First-principles data

BaSrSnS₄ (barium strontium tin sulfide) (space group P2₁/m); HSE06; V/N 28.9 A^3/atom
AlAsIn₄P₄ (space group R3m), +2% biaxial strain in the (11-20) plane, other dimensions held; PBEsol; ΔE vs. the undeformed cell 9.488 meV/atom; direction-averaged in-plane stress σ_ip (positive for tension) 2.952 GPa
Fe-Pt-Pd compound Fe₃Pt₂Pd₅ (space group P4/mmm); PBEsol; magnetization M 1.09 μ_B/atom
Cs2PbZn2S4 (space group C2/m); r2SCAN; electron effective mass m* 0.50 m0